compound & symmetry & system & functional & optical reflectivity at a wavelength of 589 nm [%] & n(589 nm) & extinction coefficient at 589 nm & n(193 nm) & extinction coefficient at 193 nm \\
\hline
In2GaTe2S & No. 99 & pressurized to 4 GPa & rev-vdW-DF2 & 41.32 & 3.251 & 2.022 & 0.903 & 2.186 \\
Rh2CoNiAl4 & No. 123 & - & r2SCAN meta-GGA & 46.75 & 2.634 & 2.565 & 2.217 & 1.926 \\
MgTaRu2 & No. 123 & - & optPBE-vdW & 55.06 & 4.358 & 3.175 & 1.209 & 2.577 \\
Sr2Ir2GeSi & No. 99 & - & r2SCAN meta-GGA & 40.84 & 2.429 & 2.160 & 1.568 & 1.601 \\